| crystal | symmetry | functional | computed band gap [eV] |
|---|---|---|---|
| La3YSc4Pt8 | I4/mmm, No. 139 | r2SCAN | 0.00 |
| Hf3Ru2Ir | P4/mmm, No. 123 | OFR2 | 0.00 |
| SrTeO4 | P2/c | HISS | 4.86 |
| MgPt2Zn2Ga2 | R-3m, No. 166 | BEEF-vdW | 0.00 |